Simulation summary

| Compound | System | Method | Remark | Vertical 0-to--1 level measured from the valence band maximum of 4H-SiC [eV] | E(q = -1, geometry of q = 0) − E(q = -1, relaxed geometry) [eV] | Vertical -1-to-0 level measured from the valence band maximum of 4H-SiC [eV] | E(q = 0, geometry of q = -1) − E(q = 0, relaxed geometry) [eV] | Mass-weighted distortion ΔQ (0/-1) [amu^½ Å] |
|---|---|---|---|---|---|---|---|---|
| interstitial H near the interface of nitrided SiO2 on 4H-SiC(11-20) | 3.8 Å into the 4H-SiC from interface 2, bonded to 1 C + 1 Si at charge +1, bonded to 3 Si at charge -1 | hybrid DFT (HSE06) | one site in one model; a metastable level; this method missed its lab check; includes rebonding | 2.08 | 0.92 | 0.53 | 0.64 | 2.7 |